Computed values

Crystal	Case	Theory	Shortest Mn-Cu distance from the solute [Å]	Bader charge of the Mn solute [e]	Hirshfeld magnetic moment of the Mn solute [μB]	Voronoi volume of the Mn solute [Å³]
solute Mn at the Σ9 (111)/(-1-15) asymmetric grain boundary ([1-10] tilt axis) in fcc copper	preferred segregation site, areal solute density 1/1.00 nm⁻²	r²SCAN	2.55	0.74	4.05	13.1